Computed values

When the reaction O-H* + Ru(EtCp)2 → O-Ru(EtCp)* + EtCpH (Ru(EtCp)2 = bis(ethylcyclopentadienyl)ruthenium) at a full inhibitor layer of bis(dimethylamino)dimethylsilane (bound by SiMe2(NMe2)2 + H* → SiC4H12N* + C2H7N; 2.0 per nm²), less one molecule per cell, on β-Si3N4(0001) with 6.0 OH/nm² and 6.0 NH/nm² (at a gas pressure of 10 Pa, in a 1.50 nm² simulation cell) is calculated with transition-state theory on r2SCAN+rVV10 (remark: not checked against measurements; the slab has a lower form; with estimated vibrations), the Arrhenius activation energy of desorption of the gaseous product (250 °C) is 1.52 eV, the log10 of the prefactor of desorption of the gaseous product in s⁻¹ (250 °C) is 19.7 and the log10 of the rate constant of desorption of the gaseous product in s⁻¹ (250 °C) is 5.0.
When the reaction O-[C3H9Si]* + MoOF4 → O-MoOF3* + [C3H9Si]F at a full inhibitor layer of (dimethylamino)trimethylsilane (bound by SiMe3(NMe2) + H* → SiC3H9* + C2H7N; 2.8 per nm²) on a-SiO2 with an OH site density of 4.1 sites/nm² (at a gas pressure of 10 Pa, in a 1.45 nm² simulation cell) is calculated with transition-state theory on r2SCAN+rVV10 (remark: not checked against measurements; one patch of a glass that a learned potential made; the separated products may be too high; the slab has a lower form; with estimated vibrations), the Arrhenius activation energy of desorption of the gaseous product (400 °C) is 0.84 eV, the log10 of the prefactor of desorption of the gaseous product in s⁻¹ (400 °C) is 19.0 and the log10 of the rate constant of desorption of the gaseous product in s⁻¹ (400 °C) is 12.7.
We ran transition-state theory on ωB97M-V//r2SCAN+rVV10 on the reaction O-H* + MoO2Cl2 → O-MoO2Cl* + HCl on surface-hydroxylated (-111)-oriented monoclinic HfO2 carrying 2.3 terminally bound and 2.3 bridged OH per nm² (at a gas pressure of 10 Pa, in a 1.31 nm² simulation cell) (remark: not checked against measurements; with estimated vibrations) and found that its Arrhenius activation energy of desorption of the gaseous product (250 °C) is 0.25 eV and its log10 of the rate constant of desorption of the gaseous product in s⁻¹ (250 °C) is 12.6.
When the reaction Ru(tmm)(CO)3 → Ru(tmm)(CO)2* + CO (Ru(tmm)(CO)3 = tricarbonyl(trimethylenemethane)ruthenium) at a full inhibitor layer of bis(dimethylamino)dimethylsilane (bound by SiMe2(NMe2)2 + H* → SiC4H12N* + C2H7N; 1.8 per nm²), less one molecule per cell, on a-Al2O3 with an OH site density of 7.2 sites/nm² (at a gas pressure of 10 Pa, in a 1.11 nm² simulation cell) is calculated with transition-state theory on rev-vdW-DF2//r2SCAN+rVV10 (remark: not checked against measurements; one patch of a glass that a learned potential made; the slab has a lower form; with estimated vibrations), the Arrhenius activation energy of desorption of the gaseous product (250 °C) is 0.25 eV and the log10 of the rate constant of desorption of the gaseous product in s⁻¹ (250 °C) is 12.2.